DFT results

Calculations on the aqueous conversion of [Sr(C3H3O4)(H2O)6]⁺ (dodecahedral, singlet, ligand bound by 2 carboxyl O, protonated at carboxyl O) to [Sr(C3H3O4)(H2O)7]⁺ (square antiprismatic, singlet, ligand bound by 1 carboxyl O, protonated at carboxyl O) (balanced by liquid water; ligand, in any protonation state: malonate) with ωB97M-V/SMD//B3LYP-D4 with no outer waters (remark: not checked against measurements) yield a standard Gibbs energy change at 25 °C of 4.3 kJ/mol.
With rev-vdW-DF2, we obtain for additional I adatom on Co/Si-terminated CoSi(100) already covered with 6.0 I per nm² (supercell area of 1.17 nm²) a shortest bond from adsorbate I to surface Si of 2.70 Å.
Calculations on a Ga atom (bonded to 4 O; 2.64 Å from the defect) at an O vacancy holding one H (charge -1; as H on metal; the missing O was bonded to 3 Ga; nearest metals Ga at 1.8 Å, Ga at 1.8 Å, Ga at 2.0 Å, Ga at 3.3 Å and Ga at 3.6 Å) in non-crystalline In-Ga oxide of metal composition In:Ga = 1:5 with LAK on r2SCAN geometries (remark: such values missed their lab check; a learned potential made the glass; metals trap two of the electrons, and in HSE06 such forms are almost never as stable as charge +1) yield a quadrupole coupling C_Q of ⁷¹Ga of 11.7 MHz.
With r2SCAN+rVV10, we obtain for the band of the O-H stretch of OH bonded to Al (one mode per cell) at the reacting site after the step O-AlMe(OiPr)* + H2O → O-Al(OH)(OiPr)* + CH4 (earlier: AlMe2(OiPr) monomer binds at O-H and loses Me as CH4) on amorphous InGaZnO4 with a surface OH density of 6.9 nm⁻² (1.2 nm² surface cell) (remark: such values missed their lab check in r2SCAN+rVV10; one small patch, and a learned potential made the glass; the product may have lower forms) a harmonic wavenumber of 3910 cm-1, an anharmonic wavenumber (Morse estimate) of 3725 cm-1 and a harmonic wavenumber with D in place of H of 2848 cm-1.
Calculations on Si on Hf's site next to a vacancy of O in HfO2 in Pca21 (charge -1, spin 1/2, on the O site with 3 Hf at a mean 2.10 Å, about C1 symmetry, nucleus: O with 1 Si at 1.74 Å and 2 Hf at 2.07 to 2.20 Å, 1.74 Å from the atom with the most spin) with HSE06 (remark: the electron may be partly the host's own) yield a principal ¹⁷O hyperfine value (smallest in size) of -2.00 MHz, a principal ¹⁷O hyperfine value (middle in size) of -2.72 MHz, a principal ¹⁷O hyperfine value (largest in size) of -15.5 MHz and a core-polarization part of the isotropic ¹⁷O hyperfine coupling of 3.01 MHz.
With HISS, we obtain for C on Si's site near the interface of SiO2 on the polar faces of 4H-SiC (model 3) (3.2 Å into the 4H-SiC from interface 1, the Si face, (0001), of 4H-SiC against SiO2, at a site bonded to 4 C, Fermi level at the VBM of 4H-SiC, against graphite and Si) (remark: one site in one model; not checked against measurements) a formation energy (charge +1) of 4.19 eV, a formation energy (charge 0) of 4.52 eV and a formation energy (charge -1) of 7.80 eV.
Calculations on the recoil ejection of AlF from the surface of initially clean Al(111) with 3.6 F atoms added per nm² (outward-normal kick to the whole AlF group, 3 Al-Al and 2 Al-F bonds to the surface, Al 1.57 Å below the highest atom, 0.83 nm² cell, 0 K, one trajectory, 5.645 eV recoil) with r2SCAN molecular dynamics yield a greatest force pulling the AlF back of 3.63 eV/Å, a rise of the AlF at the greatest force of 0.82 Å, an angle of its flight from the normal (as the AlF comes clear) of 48 degrees, a kinetic energy of its lateral motion (as the AlF comes clear) of 0.23 eV, a kinetic energy of its rotation and vibration (as the AlF comes clear) of 0.41 eV and a kinetic energy of the slab (as the AlF comes clear) of 0.62 eV.
Calculations on Au/Ta(110) (single adatom, 1.5% biaxial compression) with RPBE (remark: the same calculation in r2SCAN+rVV10 missed its lab check on metal adatoms) yield an adsorption energy from the free atom (negative if bound) of -3.692 eV.
With HSE06, we obtain for the N_O-Y_Hf associate in ordered Hf0.5Zr0.5O2 in #7 (ordered alloy, lowest-energy configuration for each charge state) (remark: the supercell may bias an open shell's anisotropy; not checked against measurements) a change in formation energy at a hydrostatic volume change of -1.5% (charge +3, Fermi level at the valence band top) of 290 meV, a change in formation energy at a hydrostatic volume change of +1.5% (charge +3, Fermi level at the valence band top) of -304 meV, a change in formation energy at -2% biaxial strain in the (001) plane (charge +3, Fermi level at the valence band top) of 515 meV, a change in formation energy at +2% biaxial strain in the (001) plane (charge +3, Fermi level at the valence band top) of -578 meV, a change in formation energy at -1% strain under uniaxial stress along [100] (charge +3, Fermi level at the valence band top) of 132 meV and a change in formation energy at +1% strain under uniaxial stress along [100] (charge +3, Fermi level at the valence band top) of -129 meV.
Calculations on the Se_Si-H_i associate in Si (charge-state-specific ground-state geometry) with DD-r2SCAN yield a relaxation volume (charge 0) of 8.6 Å³, a slope of the formation energy with tensile biaxial strain in the (001) plane (charge 0) of -67 meV/%, a slope of the formation energy with tensile strain under uniaxial stress along [110] (charge 0, minimum over orientations) of -32 meV/% and a slope of the formation energy with tensile strain under uniaxial stress along [110] (charge 0, maximum over orientations) of -31 meV/%.
With PBEsol on rescaled r2SCAN geometries, we obtain for a free-standing 0.64 nm thick (110) film of cubic Nb3Al in #223 (7 atomic layers thick, Nb surface and Al subsurface layers on each side, 0.92 Å apart before relaxation) a density of states at the Fermi level of 0.893 states/(eV atom).
Calculations on the third transition state in the aqueous cleavage of the Ga-N bond of GaCl2(H2O)-NHGa(OH)2(H2O) (a cluster model of GaN) by HF2⁻ (3 further explicit waters, etchant at 1 mol/L, a path on which the metal first binds the new group; at this point: Ga-N breaks) with ωB97M-V/SMD//B3LYP-D4 yield a Ga-N Wiberg bond order (bond to the leaving group) of 0.07, an intrinsic atomic orbital charge on the central Ga of 1.12 e and an intrinsic atomic orbital charge on the leaving N of -1.01 e.
Calculations on an O atom (bonded to 3 In and 1 Zn; 3.32 Å from the defect) at an O vacancy (charge 0; the missing O was bonded to 4 In; nearest metals In at 1.9 Å, In at 1.9 Å, In at 2.3 Å, In at 2.4 Å and In at 3.8 Å) in non-crystalline In-Zn oxide of metal composition In:Zn = 5:1 with r2SCAN (remark: such values missed their lab check; a learned potential made the glass; it may ionize in a larger cell) yield a quadrupole coupling C_Q of ¹⁷O of -3.13 MHz and a field-gradient asymmetry η of 0.69.
Calculations on O interstitial near the amorphous Al2O3/amorphous SiO2 interface (at a depth of 0.1 Å in amorphous SiO2 from interface 2, bonded to 1 Al + 1 O for q = +1 and to 3 Al for q = -2) with r2SCAN (remark: one site in one model; the same calculation in HSE06 missed its lab check) yield a transition level above valence band of amorphous Al2O3 (0/-2) of 0.67 eV.
With LAK on r2SCAN geometries, we obtain for an In atom (bonded to 6 O; 3.81 Å from the defect) at an O vacancy holding one H (charge -1; as H on metal; the missing O was bonded to 1 In and 2 Zn; nearest metals Zn at 1.8 Å, Zn at 2.0 Å, In at 2.1 Å, In at 3.3 Å and Ga at 3.4 Å) in amorphous In-Ga-Zn oxide (In:Ga:Zn = 3:1:2) (remark: such values missed their lab check, which had only other elements; a learned potential made the glass; it may ionize in a larger cell; metals trap two of the electrons, and in HSE06 such forms are almost never as stable as charge +1) a quadrupole coupling C_Q of ¹¹⁵In of 318 MHz.
With r2SCAN on HSE06 geometries, we obtain for the Sc_Si-O_i associate in 4H-SiC (4H polytype, charge +1, spin 1, on the quasi-cubic site of Si, about C1 symmetry, nucleus: Si with 4 C at 1.83 to 1.88 Å, 1.83 Å from the atom with the most spin, mean of 2 alike) (remark: the ground state is unsure) a net spin on the atom (in its Voronoi cell) of 0.003 electrons.